| Compound | Space group | Case | Theory | Result |
|---|---|---|---|---|
| Sc4Al3N7 | R3m, #160 | C-on-N substitution (site 2 of 7), 4.76% C | r²SCAN+rVV10 | calculated largest eigenvalue gap in the neighborhood of the Fermi level 0.569 eV; calculated gap between the highest occupied and lowest unoccupied levels 0.000 eV |
| Nb3S5 | P1 | Ti substituting for Nb (site 3 of 6), 1 in 12 | r²SCAN | substitution energy -0.2 eV |
| Co2Ge3O8 | C2/m, #12 | (100) slab, 4.8 Å film | HSE06 | ionization energy 6.1 eV |
| Fe3Pt4Ni2 | C2/m | - | PBEsol | incompressibility 235 GPa |